DFT results

formula, symmetry, system, theory, remark, result, measured
rock-salt magnesia, -, "As on the Mg site, on 1 of 27 sublattice sites", r2SCAN, -, computed widest band gap in the vicinity of the Fermi level 3.576 eV; computed E_LUMO − E_HOMO 0.000 eV, undoped MgO (Fm-3m): band gap = 7.8 eV (direct)
monoclinic K2PtTe2, C2/m, -, HSE06, -, computed widest band gap in the vicinity of the Fermi level 1.562 eV; computed E_LUMO − E_HOMO 1.562 eV, -
orthorhombic RbH3O2, Cmc21, "Cs on the Rb site, on 1 of 6 sublattice sites", DD-r2SCANH, -, computed widest band gap in the vicinity of the Fermi level 8.402 eV; computed E_LUMO − E_HOMO 8.402 eV, -
NaCl-type gallium(III) nitride, -, "Nb on the Ga site, on 1 of 27 sublattice sites", HSE06, "doubtful: the moment doesn't fit the electron count, so bands are partly filled on this k-mesh", computed widest band gap in the vicinity of the Fermi level 1.900 eV; computed E_LUMO − E_HOMO 0.000 eV; net spin magnetic moment per cell 1.25 μ_B; maximum local spin moment 0.897 μ_B, undoped GaN (P63mc): band gap = 3.39 eV (bulk)
tetragonal AgIn3As2S2, P-4m2, -, HSE06, -, computed widest band gap in the vicinity of the Fermi level 0.677 eV; computed E_LUMO − E_HOMO 0.677 eV, -
palmierite-type Ba3Nb2O8, R-3m, "Na substituting for Nb, 1 in 4", RS-DDH, -, computed widest band gap in the vicinity of the Fermi level 1.541 eV; computed E_LUMO − E_HOMO 0.000 eV; net spin magnetic moment per cell 4 μ_B; maximum local spin moment 0.987 μ_B, -
tetragonal La2Cd2PSbO2, P4mm, "S on the O site, on 1 of 8 sublattice sites", r2SCAN+D3(BJ)-ATM, -, computed widest band gap in the vicinity of the Fermi level 1.058 eV; computed E_LUMO − E_HOMO 1.058 eV, -
WSTe, -, "neutral Te-on-W antisite (12-fold site) in a sheet, 36-atom cell", HSE06, -, computed widest band gap in the vicinity of the Fermi level 0.692 eV; computed E_LUMO − E_HOMO 0.511 eV, -